Simulation summary

Calculations on neutral Ni$_\text{Al}$ (10-fold site) in monoclinic MgNi$_4$Al$_8$ (C2/m) (periodic cell with 26 atoms) with PBEsol yield a density of electronic states g(E) within roughly 0.4 eV on either side of the Fermi level of 0.382 states/eV per atom.

With HSE06, we obtain for the (001) surface of ferropseudobrookite (iron dititanate) (slab thickness = 5.0 Å) an ionization potential of 5.12 eV.

With MACE-MPA-0 (machine-learned potential), we obtain for HfTiAu2 (C2/m) a ΔH$_f$ of -0.39 eV atom⁻¹.

Calculations on neutral V$_\text{Y}$ (site 2 of 3) in triclinic Y$_5$CS$_5$ (P$\bar{1}$) (periodic cell with 33 atoms) with r2SCAN yield a density of electronic states g(E) within roughly 0.4 eV on either side of the Fermi level of 0.017 states/eV per atom.

With r²SCAN+D3(BJ)-ATM, we obtain for the (11-20) surface of CdHg3Te4 (R3m) (9.2 Å film) (remark: doubtful: the cells may differ in a second way, such as a distortion that only some of them made, so their differences needn't come from the stated change) an EA of 4.10 eV.

With r2SCAN, we obtain for rhombohedral IrRh$_2$NiAl$_4$(10$\bar{1}$0) (R$\bar{3}$m) (slab thickness = 3.6 Å) a workfunction of 4.50 eV.

Calculations on the (110) surface of tetragonal lithium oxide (Li$_2$O) (P4$_2$/mnm) (slab thickness = 9.1 Å) with sX-LDA yield a calculated minimum direct band gap of 3.300 eV.

With r²SCAN+D3(BJ)-ATM, we obtain for Se$_\text{S}$ (site 4 of 4) in monoclinic Sc$_5$S$_7$ (C2/m) (1 out of 21) a ΔE$_{sub}$ of 0.65 eV.

Calculations on P substituting for O (next to 1 Te) in Bi6TeO12 (R-3) (1 in 24) with B3LYP yield a calculated widest DOS gap near the Fermi level E$_F$ of 1.846 eV, a calculated E$_{gap}$ (HOMO-LUMO) of 1.846 eV, a total spin moment per cell of 1 μB and a maximum local spin moment of 0.496 μB.

With r2SCAN, we obtain for tetragonal BaMgBiF(100) (P4/nmm) (slab thickness = 9.3 Å) a specific surface energy of 0.62 J m⁻².

With vdW-DF3-opt2, we obtain for BaMg2Au4Zn (R-3m) a density of electronic states g(E) within roughly 0.4 eV on either side of the Fermi level of 0.392 states/eV per atom.

Calculations on orthorhombic Y$_2$Rh$_2$In(010) (Immm) (slab thickness = 5.8 Å) with r²SCAN+D3(BJ) yield a density of electronic states g(E) within roughly 0.2 eV on either side of the Fermi level of 0.678 states/eV per atom.